Simulation summary

InCrSe$_3$ (R3m) / r2SCAN+rVV10 / heat of formation: -0.71 eV per atom
cobalt(III) fluoride (I4/m) / r2SCAN+U / heat of formation: -2.12 eV per atom [observed: CoF3 (R-3c): formation enthalpy = -790 kJ/mol (298 K)]
Rb$_7$Mn$_8$F$_{23}$ (Amm2) / r2SCAN+U / heat of formation: -3.00 eV per atom
Na4Sn5Bi3 (R3m) / r²SCAN / heat of formation: -0.22 eV per atom